Computed values

We ran PBEsol on Ag₂Au₂SnPbO₄ (C2, monoclinic) (+1% isotropic strain within the (001) plane) and found that its atomic volume is 16.9 Å³ per atom.

When Ba₂ZrTiN₄ (I-4, tetragonal) is calculated with PBEsol, the compression modulus is 93 GPa.